Computed values

When HfZrO4 in P21/c is calculated with SCAN (remark: doubtful: it includes the strain energy of another functional's geometry), the energy relative to the C2/m phase is 9.25 meV per atom.
When trigonal MgZnO2 in P3m1, No. 156 is calculated with WC (remark: doubtful: it includes the strain energy of another functional's geometry), the energy relative to the C2/m phase is 3.97 meV per atom.